Computed values

Task: estimate the r²SCAN result for GaCuLaCaO$_{5}$ (Cm, #8) (remark: has imaginary modes).
Answer: most imaginary phonon frequency -77 cm-1, highest phonon frequency 739 cm-1 and highest longitudinal phonon frequency at gamma 735 cm-1

Task: estimate the r²SCAN result for Sr3RhTi2O9 (P-3m1) (remark: has imaginary modes).
Answer: most imaginary phonon frequency -67 cm-1

Q: What does r²SCAN give for Ba3IrO7 (P4/mbm) (remark: has imaginary modes)?
A: The most imaginary phonon frequency is -74 cm-1.

Q: What does r²SCAN+rVV10 give for SnTl$_{4}$Te$_{3}$ (I4/mcm, #140) (remark: has imaginary modes)?
A: The most imaginary phonon frequency is -77 cm-1.

Task: estimate the r²SCAN result for Lu$_{4}$Sr$_{3}$O$_{9}$ (R32, #155) (remark: has imaginary modes).
Answer: most imaginary phonon frequency -50 cm-1 and highest phonon frequency 680 cm-1

Q: What does r²SCAN give for Ta$_{6}$Th$_{2}$O$_{19}$ (P6$_{3}$/mcm, #193) (remark: has imaginary modes)?
A: The most imaginary phonon frequency is -59 cm-1 and the highest phonon frequency is 984 cm-1.

Task: estimate the r²SCAN result for Pr5As2O10Cl (C2/m) (remark: has imaginary modes).
Answer: most imaginary phonon frequency -22 cm-1, highest phonon frequency 762 cm-1 and highest longitudinal phonon frequency at gamma 762 cm-1

Q: What does r²SCAN give for WScBiO$_{6}$ (P-31c, #163) (remark: has imaginary modes)?
A: The most imaginary phonon frequency is -80 cm-1 and the highest phonon frequency is 796 cm-1.

Task: estimate the r²SCAN result for Ba2CdReO6 (Fm-3m) (remark: has imaginary modes).
Answer: most imaginary phonon frequency -426 cm-1

Task: estimate the r²SCAN result for Mo$_{2}$GaAgO$_{8}$ (P-3m1, #164) (remark: has imaginary modes).
Answer: most imaginary phonon frequency -64 cm-1 and highest phonon frequency 999 cm-1

Task: estimate the r²SCAN+U result for MnCuLa$_{2}$O$_{6}$ (C2/m, #12) (remark: has imaginary modes).
Answer: most imaginary phonon frequency -53 cm-1, highest phonon frequency 667 cm-1 and highest longitudinal phonon frequency at gamma 666 cm-1

Task: estimate the r²SCAN+U result for YNiO3 (Pnma) (remark: has imaginary modes).
Answer: most imaginary phonon frequency -232 cm-1

Q: What does r²SCAN give for SrGaO$_{4}$B (Pbam, #55) (remark: has imaginary modes)?
A: The most imaginary phonon frequency is -30 cm-1 and the highest phonon frequency is 1367 cm-1.

Q: What does r²SCAN give for Sr3Sc4O9 (R3) (remark: has imaginary modes)?
A: The most imaginary phonon frequency is -16 cm-1 and the highest phonon frequency is 732 cm-1.

Q: What does r²SCAN give for strontium aluminate (P6$_{1}$22, #178) (remark: has imaginary modes)?
A: The most imaginary phonon frequency is -59 cm-1, the highest phonon frequency is 941 cm-1 and the highest longitudinal phonon frequency at gamma is 941 cm-1.

Q: What does r²SCAN give for Cu$_{2}$Ag$_{5}$F$_{12}$ (C2/m, #12) (remark: has imaginary modes)?
A: The most imaginary phonon frequency is -122 cm-1.

Q: What does r²SCAN+rVV10 give for CaSn3Se4 (Cmmm) (remark: has imaginary modes)?
A: The most imaginary phonon frequency is -26 cm-1.

Task: estimate the r²SCAN result for AgY$_{2}$O$_{4}$ (I4/mmm, #139) (remark: has imaginary modes).
Answer: most imaginary phonon frequency -267 cm-1

Task: estimate the r²SCAN result for Sc3Se2S (Immm) (remark: has imaginary modes).
Answer: most imaginary phonon frequency -122 cm-1 and highest phonon frequency 367 cm-1

Task: estimate the r²SCAN result for Bi$_{3}$LuO$_{6}$ (R-3, #148) (remark: has imaginary modes).
Answer: most imaginary phonon frequency -46 cm-1 and highest phonon frequency 653 cm-1

Task: estimate the r²SCAN result for Ba4CaZr5O15 (I-42m) (remark: has imaginary modes).
Answer: most imaginary phonon frequency -120 cm-1 and highest phonon frequency 807 cm-1

Q: What does r²SCAN give for CuNaTe (P4/nmm, #129) (remark: has imaginary modes)?
A: The most imaginary phonon frequency is -31 cm-1, the highest phonon frequency is 183 cm-1 and the highest longitudinal phonon frequency at gamma is 182 cm-1.

Task: estimate the r²SCAN result for AuYSrS$_{3}$ (Cmcm, #63) (remark: has imaginary modes).
Answer: most imaginary phonon frequency -29 cm-1 and highest phonon frequency 306 cm-1

Q: What does r²SCAN give for MnMg$_{2}$SrSe$_{4}$ (Cmcm, #63) (remark: has imaginary modes)?
A: The most imaginary phonon frequency is -45 cm-1, the highest phonon frequency is 291 cm-1 and the highest longitudinal phonon frequency at gamma is 290 cm-1.

Q: What does r²SCAN+rVV10 give for PuCuFrS$_{3}$ (Cmcm, #63) (remark: has imaginary modes)?
A: The most imaginary phonon frequency is -62 cm-1.

Q: What does r²SCAN+U give for Mo$_{2}$FeKO$_{8}$ (P-3m1, #164) (remark: has imaginary modes)?
A: The most imaginary phonon frequency is -38 cm-1 and the highest phonon frequency is 991 cm-1.

Task: estimate the r²SCAN+rVV10 result for AuSb$_{2}$S$_{2}$ (P2$_{1}$/m, #11) (remark: has imaginary modes).
Answer: most imaginary phonon frequency -42 cm-1 and highest phonon frequency 341 cm-1

Q: What does r²SCAN give for LaRhF6 (R-3) (remark: has imaginary modes)?
A: The most imaginary phonon frequency is -20 cm-1, the highest phonon frequency is 604 cm-1 and the highest longitudinal phonon frequency at gamma is 604 cm-1.

Task: estimate the r²SCAN+U result for Rb2KCrF6 (Fm-3m) (remark: has imaginary modes).
Answer: most imaginary phonon frequency -46 cm-1, highest phonon frequency 593 cm-1 and highest longitudinal phonon frequency at gamma 591 cm-1

Task: estimate the r²SCAN+rVV10 result for SnSr$_{2}$S$_{3}$ (Immm, #71) (remark: has imaginary modes).
Answer: most imaginary phonon frequency -134 cm-1, highest phonon frequency 285 cm-1 and highest longitudinal phonon frequency at gamma 285 cm-1

Task: estimate the r²SCAN result for InTaP₂O₈ (#12) (remark: has imaginary modes).
Answer: most imaginary phonon frequency -54 cm-1 and highest phonon frequency 1277 cm-1

Q: What does r²SCAN give for strontium metatantalate (P-31m, #162) (remark: has imaginary modes)?
A: The most imaginary phonon frequency is -17 cm-1 and the highest phonon frequency is 768 cm-1.